First-principles data

Crystal & Symmetry & Theory & Result \\
\hline
In3 Sb3 Sc10 & P$\bar{6}$2m, #189 & r²SCAN & Curie temperature 22 K; mean field temperature 44 K; Curie Weiss temperature 44 K \\
Zr6FeGe2 & P-62m & r²SCAN & Curie temperature 148 K; mean field temperature 287 K; Curie Weiss temperature 287 K; magnon bandwidth 112 meV \\